At the r2SCAN+rVV10 level, the reaction N-H* + Ru(EtCp)2 → N-Ru(EtCp)* + EtCpH (Ru(EtCp)2 = bis(ethylcyclopentadienyl)ruthenium) on amine-functionalized monoclinic HfO2(001) bearing 3.8 bridging NH2 and 3.8 bridging OH groups per square nanometer (1.06 nm² supercell) (remark: not checked against measurements; the slab has a lower form) shows a reaction energy (from the separated reactants to the adsorbed products) of 0.93 eV, a reaction energy (from the separated reactants to the separated products) of 1.72 eV and a desorption energy of the gaseous product of 0.79 eV.